Calculated properties

MoWN2 (Pmm2, no. 25) by DFT (PBEsol) (remark: without LO-TO splitting) => highest optical phonon frequency at Γ 583 cm^-1
scheelite RbO4I by DFT (PBE) => crystallographic density Dx 3.716 g cm⁻³, average nearest-neighbor distance 2.000 angstrom, a 6.060 angstrom, cell parameter along the c axis 13.45 angstrom, average distance from the Rb site to its 8 nearest neighbors 3.032 angstrom; vs experimental value: density = 3.918 g/cm³ (tetragonal H0_4), a = 5.92, c = 13.05 Å (scheelite type)